Computed values

GaB₅Sb₂As₄ [Cm, #8] / r2SCAN / mean interatomic distance between arsenic and its 4 nearest neighbouring atoms 2.159 Å / mean interatomic distance between antimony and its 4 nearest neighbouring atoms 2.318 Å
In₄Ga₄P₂Sb₃As₃ [C2, #5] / PBE / mean interatomic distance between arsenic and its 4 nearest neighbouring atoms 2.597 Å / mean interatomic distance between antimony and its 4 nearest neighbouring atoms 2.737 Å
In₃Al₃P₃SbAs₂ [Pm, #6] / PBE / mean interatomic distance between arsenic and its 4 nearest neighbouring atoms 2.616 Å / mean interatomic distance between antimony and its 4 nearest neighbouring atoms 2.752 Å
GaAlAsP [I2₁2₁2₁, #24] / PBEsol / mean interatomic distance between arsenic and its 4 nearest neighbouring atoms 2.449 Å